DFT results

HfZrCN in P3m1 by optB88-vdW -> C13 96.47 GPa, C33 548.6 GPa, C44 113.5 GPa, isotropic Poisson ratio (VRH) 0.245, longitudinal sound speed in the polycrystalline material 6.646 km/s, aggregate shear-wave velocity VS 3.862 km/s